First-principles data

compound & symmetry & system & theory & theoretical band gap [eV] \\
\hline
PtIr8(100) slab & I4/mmm & film 8.1 angstroms in thickness & HSE06 & 0.00 \\